| formula | case | method | remark | vacuum level with the adsorbate relative to that of the adsorbate-free surface [eV] |
|---|---|---|---|---|
| silicon (100) surface in the 2×1 reconstruction with one fluorine atom bonded to each dimer atom | intact adsorbed AlCl3, surface concentration Γ = 0.85 nm⁻² | r2SCAN on r2SCAN+rVV10 geometries | at best metastable, as a reacted form is lower | 0.16 |
| clean m-HfO₂(001) | intact adsorbed AlEt3, surface concentration Γ = 0.95 nm⁻² | r2SCAN on r2SCAN+rVV10 geometries | the surface is metastable, as it has a lower form; at best metastable, as a reacted form is lower | -0.44 |